Calculated properties

| Formula | Symmetry | System | Functional | Remark | Result |
|---|---|---|---|---|---|
| Zn_Hf near the a-HfO2/a-InGaZn4O7 interface | - | within a-HfO2, 5.9 Å beyond interface 1, first shell of 6 O | DFT-HSE06 | one site in one model; a metastable level; this method missed its lab check | vertical level above valence band of amorphous InGaZn4O7 (charge -1 to -2) 2.93 eV; relaxation energy after the vertical transition (charge -1 to -2) 1.60 eV; vertical level above valence band of amorphous InGaZn4O7 (charge -2 to -1) 0.30 eV; relaxation energy after the vertical transition (charge -2 to -1) 1.04 eV; mass-weighted displacement ΔQ between the charge states (-1/-2) 5.3 amu^½ Å |
| aqueous cleavage of the Si-O bond of Si(OH)3-OB(OH)2 (a cluster model of borosilicate glass) by HF with H3PO4 | - | 1 M pre-complexed etchant, +3 explicit H2O, associative route | B3LYP-D4/C-PCM | this method missed its lab check | Gibbs energy rise at 25 °C (between the two points that set ωB97M-V's barrier) 55.5 kJ/mol |
| SiH2OC(CH3)(CHC(CH3)(O))* → acac* + SiH2* on Pt(111) | - | acac: acetylacetonate | optB88-vdW//rev-vdW-DF2 | the same calculation in rev-vdW-DF2 missed its lab check | activation barrier from the adsorbed reactant 0.76 eV |
| Cu diffusion along the coincidence interface of Rh(111) with Al-terminated α-Al2O3(0001) | - | matched at 3:1 surface cells, rotated by 30°, Al2O3 strained by -2.2% and -2.2% | DFT-r2SCAN | this method missed its lab check; an idealized interface; the cell's two interfaces act on each other across the thin layer | activation energy including any defect formation (along [-101]) 2.44 eV; activation energy including any defect formation (along [1-21]) 2.44 eV; activation energy in the easiest direction minus the bulk's -1.00 eV; activation energy in the easiest direction minus the bulk's, plus the segregation energy -1.24 eV |
| HZO | No. 7 | (V_O + Sr_Hf) complex, polar orthorhombic phase, Hf and Zr in alternate (001) planes, charge +1, spin 1/2, on the O site with 2 Hf and 1 Zr at a mean 2.11 Å, about C1 symmetry, nucleus: Hf with 8 O at 2.05 to 2.83 Å, 2.83 Å from the atom with the most spin | r²SCAN on HSE06 geometries | this charge is never the stable one | net spin on the atom (in its Voronoi cell) -0.007 electrons |
| CH3CHCH2* → CH3CHCH* + H* on the Si-terminated Mo5Si3(110) surface | - | - | rev-vdW-DF2 | not checked against measurements | reaction energy (each species adsorbed separately) 0.09 eV |
| first transition state in the aqueous cleavage of the Al-N bond of Al(OH)2(H2O)-NHAl(OH)2(H2O) (a cluster model of AlN) by acetic acid | - | 3 further explicit waters, etchant at 1 mol/L, a path on which the metal first binds the new group; at this point: Al-O forms and H transfer | B3LYP-D4/C-PCM | - | Al-N distance (bond to the leaving group) 1.992 Å; magnitude of the imaginary frequency 400 cm-1; Al-O distance (forming bond) 2.141 Å; angle between the forming bond and the bond to the leaving group 179 degrees |
| θ-TaN(0001), with a full layer of NH in the places of the next N | - | reaction N-H* + SiMe3(NMe2) → N-SiMe3* + HNMe2 (first ligand exchange), A = 0.89 nm² per surface cell | r²SCAN+rVV10 | this method missed its lab check on barriers; its electronic state is in doubt | activation barrier (from the adsorbed state) 2.77 eV; transition-state energy (relative to the separated reactants) 2.04 eV; reverse barrier (from the adsorbed products) 2.88 eV; overall barrier (largest rise from any state to a later one, desorption included) 2.77 eV |
| Li/P co-doped zinc-blende AlN (4.17% Li and 4.17% P, as fractions of cation sites) | - | fully relaxed, single Al44Li2P2N48 SQS | HSE06 on r²SCAN+rVV10 geometries | this method missed its lab check | calculated band gap (counting any defect levels) 2.15 eV |
| 2H-molybdenum diselenide | - | Pt_Mo defect | r²SCAN+rVV10 with HSE06 band edges | spin-orbit coupling matters here, and is left out; less sure for a partly filled d or f shell | transition level above valence band (+1/0) 0.29 eV; transition level below conduction band (+1/0) 1.10 eV; transition level above valence band (0/-1) 0.70 eV; transition level below conduction band (0/-1) 0.70 eV |
| cubic lanthana | - | Pt_i defect | DFT-r2SCAN | - | Bader charge of the Pt atom (defect charge +4) 1.33 e; Bader charge of the Pt atom (defect charge +2) 0.65 e; Bader charge of the Pt atom (defect charge 0) -0.19 e |
| InGaZnO4 in a low-density amorphous state at 4.75 g/cm³ | - | O atom (neighbours Ga at 1.77 Å (which has 4 O), Zn at 1.94 Å (4 O), Zn at 1.96 Å (3 O)), no defects, quench #7, broadening = 1 eV, energy calibrated to expt. ZnO peak | r²SCAN with a full core hole | not checked against measurements; a learned potential made the glass | peak cross-section of the O K-edge absorption (1st of 3 peaks) 0.86 Mb; peak cross-section of the O K-edge absorption (2nd of 3 peaks) 0.99 Mb; peak cross-section of the O K-edge absorption (3rd of 3 peaks) 0.79 Mb |
| aqueous cleavage of the Si-O bond of Si(OH)3-OB(OH)3⁻ (a cluster model of borosilicate glass) by F⁻ with NH4⁺ | - | 1 M pre-complexed etchant, +3 explicit H2O, associative route | ωB97M-V/SMD//B3LYP-D4 | this method missed its lab check; in ωB97M-V/SMD it lies below a neighboring minimum, so is no barrier from that side | Gibbs energy of the second transition state relative to the separated reactants (H transfer, 25 °C) 34.9 kJ/mol |
| fluorinated monoclinic HfO2(001) surface with 7.6 bridging F atoms per nm² | - | Si atom (bonded to 3 H and Si; 2.1 Å above the adsorbate-free surface's top heavy atom) of intact adsorbed Si2H6, surface coverage 0.95 nm⁻² | r²SCAN on r²SCAN+rVV10 geometries | one of several forms of this termination; the surface is metastable, as it has a lower form | Bader charge of Si (ground state) 1.75 e; Bader charge of Si (with the core hole, counting its charge) 0.94 e; adsorbate's gain of Bader electrons with the core hole (which overstates the charge transfer) 0.11 |
| parallel-aligned GaS homobilayer with AbbA-BccB stacking order | - | vertical pressure Pz = 4 GPa, site labels in bottom-up order, uppercase anions | HSE06-D3(BJ) on r²SCAN+rVV10 geometries | not checked against measurements | electrostatic potential step (vacuum above minus below) -21.4 mV |
| P-on-S substitutional defect in suspended monolayer 2H-WS2 subjected to 4% equibiaxial tension | - | - | r²SCAN+rVV10 | a lower bound, as the guest's own compounds aren't counted; not checked against measurements | formation energy when neutral (W-rich, with P from black P) 0.54 eV; formation energy when neutral (S-rich, with P from black P) 1.74 eV |
| wet chemical oxidation of the Si-Si bond in silicon (cluster model Si(OH)3-Si(SiH3)3) by aqueous HO2⁻ | - | explicit solvation by 3 extra waters, 1 molar etchant, oxidation in more than one elementary step | r²SCAN-D4/SMD//B3LYP-D4 | this method missed its lab check | Gibbs energy of the reactant complex relative to the separated reactants (25 °C) -29.5 kJ/mol; Gibbs energy of the first transition state relative to the separated reactants (Si-O forms and H transfer, 25 °C) 15.3 kJ/mol; Gibbs energy of the intermediate relative to the separated reactants (adduct, 25 °C) -7.2 kJ/mol; Gibbs energy of the second transition state relative to the separated reactants (Si-O forms, Si-Si breaks, O-O breaks and H transfer, 25 °C) -20.6 kJ/mol; Gibbs energy of the product complex relative to the separated reactants (25 °C) -516.9 kJ/mol |
| c-boron nitride | - | Fe_i defect, q = +2 | HSE06 (partly with r²SCAN force constants) + T-matrix | not checked against measurements; the defect's scattering is probably a little low; a charged defect's resonance can depend on the cell's size; from a small supercell, whose images affect the defect strongly; rough, as a distortion around the defect is nearly unstable | lowest resonant phonon-scattering frequency (sharp or broad, from the scattering phase shifts) 3.4 THz |
| bare Co(0001) | - | surface Co atom (bonded to 9 Co, and to 2 C and Co of the adsorbate; 0.3 Å above the adsorbate-free surface's top heavy atom) beside the adsorbed product of the step CCTBA → CO* + C11H10Co2O5* (CCTBA dissociates at its Co-C bond), coverage 1.19 per nm² | r²SCAN on r²SCAN+rVV10 geometries | the product may have lower forms | Bader charge of Co (ground state) 0.25 e; Bader charge of Co (with the core hole, counting its charge) 0.11 e; local spin moment of Co (ground state) 1.74 μB; local spin moment of Co (with the core hole) 0.35 μB |
| the reaction Si3H8* → SiH3SiH2* + SiH3* on Si-terminated tetragonal WSi2(112) precovered with 6.4 Br per nm² | - | 1.24 nm² cell | harmonic transition-state theory on r²SCAN+rVV10//rev-vdW-DF2 | the same calculation in rev-vdW-DF2 missed its lab check on clean surfaces' barriers; the surface itself rearranges; the layer has a lower arrangement that the search missed; the layer rearranges into a higher form than its reference, and a lower one may exist; DFT didn't follow the whole path | log10 of the forward rate constant in s⁻¹ (200 °C) -7.4; log10 of the forward rate constant in s⁻¹ (300 °C) -4.3; log10 of the forward rate constant in s⁻¹ (400 °C) -2.1 |
| bare Al(111) | - | ordered monolayer of the phosphonic acid C6H7O3P (R-PO(OH)2 → RPO3* + H2, R = phenyl), 4.84 molecules per nm², 2 per cell | rev-vdW-DF2 | this kind of calculation missed its lab check; such tilts were far too large; the molecules pull a cation off the surface, and may etch it | mean tilt of the tails from the surface normal 14 degrees |
| Ge4SeS3 | No. 2 | P_i defect, chemically ordered alloy | DD-RSH-CAM | a lower state may be missing; may be too deep; a charge may not be stable; this method missed its lab check | transition level above valence band (+3/+1) 0.18 eV; transition level below conduction band (+3/+1) 1.39 eV; transition level above valence band (0/-1) 0.29 eV; transition level below conduction band (0/-1) 1.28 eV |
| a-InGaZnO (In:Ga:Zn = 3:2:1) | - | O atom (bonded to 3 In and 1 Ga at 2.13 to 2.26 Å), quenched, defect-free, sample ID 3 | LAK on r²SCAN geometries | such values missed their lab check; a learned potential made the glass | quadrupole coupling C_Q of ¹⁷O 2.38 MHz |
| OH on an initially clean, non-crystalline Al2O3 surface | - | non-dissociative adsorption, θ = 0.90 nm⁻² | r²SCAN+rVV10 | one small patch, and a learned potential made the glass; a bond of the surface opens | shortest bond from adsorbate O to surface Al 1.84 Å; largest change in O-H bond length on adsorption -0.014 Å |
| hexagonal wurtzite ZnO(0001) surface hydroxylated with 5.6 bridge-bonded OH per nm² | - | reaction OH* + tBuOH → OtBu* + H2O (surface group's replacement), A = 1.08 nm² per surface cell | r²SCAN+rVV10 | the polar slab has an unscreened field | zero-point correction to the adsorption energy before reaction 0.03 eV |
| ZB indium phosphide | - | (H_i + Si_In) complex, charge +1, spin 1/2, about C3v symmetry, nucleus: P with 1 H at 1.58 Å and 3 In at 2.55 Å, with the most spin | DFT-HSE06 | this charge is never the stable one; the isotropic part lacks core polarization | principal ³¹P hyperfine value (smallest in size) 214 MHz; principal ³¹P hyperfine value (middle in size) 214 MHz; principal ³¹P hyperfine value (largest in size) 594 MHz |
| F-passivated 2×1 Si(100) surface with each dimer atom capped by a single F | - | recoil ejection of Si from the surface, Si launched straight out along the surface normal, E_recoil = 13.61 eV, 4×Si-Si bonds, 2.71 Å under the highest atom, A = 1.18 nm², T = 0 K, one run | r²SCAN molecular dynamics | - | magnetic moment within the Si's atomic spheres (at 5.68 fs) 0.00 μB; magnetic moment within the Si's atomic spheres (at 11.96 fs) 0.00 μB; magnetic moment within the Si's atomic spheres (at 17.87 fs) 0.00 μB; magnetic moment within the Si's atomic spheres (at 25.79 fs) 0.00 μB; magnetic moment within the Si's atomic spheres (at 34.72 fs) 0.02 μB; magnetic moment within the Si's atomic spheres (at 44.52 fs) 0.03 μB |
| MoCl5(ads) → MoCl4(ads) + Cl(ads) on Mo(321) at a NH precoverage of 10.8 nm⁻² | - | in-plane cell area 1.11 nm² | harmonic transition-state theory on optB88-vdW//rev-vdW-DF2 | the same calculation in rev-vdW-DF2 missed its lab check on clean surfaces' barriers; the layer rearranges into a higher form than its reference, and a lower one may exist; the saddle has no imaginary mode on a rigid slab; may be too fast, as any rise to the separated fragments isn't counted | log10 of the forward rate constant in s⁻¹ (200 °C) 10.1; log10 of the forward rate constant in s⁻¹ (300 °C) 10.5; log10 of the forward rate constant in s⁻¹ (400 °C) 10.8 |
| O_i in a-In-Ga-Zn-O (In:Ga:Zn = 5:1:3) | - | EF at the CBM, referenced to ½O2 | DD-PBE0 | a learned potential made the glass; not checked against measurements, and a related check on crystals missed | standard deviation over sites of the formation energy (charge -2) 0.38 eV |
| amorphous-phase ZrSiO4 | - | one H2O molecule, at one cell's bottleneck, in a ring of 4 Zr, 3 Si and 7 O atoms, centred 1.6 Å from the nearest atom of the undisturbed glass, closest contact H to O 1.71 Å | transition-state theory on r²SCAN+rVV10 | not checked against measurements; a learned potential made the glass; for the intact gas, which may also react with the glass; uncertain by an order of magnitude or more; a real film may be far more permeable | log10 of the permeability in mol/(m s Pa) (that cell's, dilute gas, 200 °C) -21.9; log10 of the permeability in mol/(m s Pa) (that cell's, dilute gas, 400 °C) -20.1; log10 of the permeability in mol/(m s Pa) (that cell's, dilute gas, 900 °C) -18.1 |
| silicon vacancy (V_Si) in the vicinity of the Si(111)-Si3N4 interface | - | 1.7 Å into the Si from interface 1, at a site bonded to 4 Si | DFT-HSE06 | one site in one model; a metastable level; the defect moves or rebonds away from this site; this method missed its lab check | transition level above valence band of Si (+2/+1) 0.13 eV; transition level below conduction band of Si (+2/+1) 1.00 eV; transition level above valence band of amorphous Si3N4 (+2/+1) 1.61 eV; transition level below conduction band of amorphous Si3N4 (+2/+1) 2.83 eV |
| amorphous In-Ga-O with In:Ga = 1:1 | - | O atom (bonded to 2 In and 1 Ga; 2.54 Å from the defect) at an O vacancy (charge +2; the missing O was bonded to 3 In; nearest metals In at 2.7 Å, In at 2.7 Å, Ga at 2.8 Å, In at 2.9 Å and In at 3.2 Å) | DFT-r2SCAN | such values missed their lab check; a learned potential made the glass | quadrupole coupling C_Q of ¹⁷O 5.17 MHz; field-gradient asymmetry η 0.17 |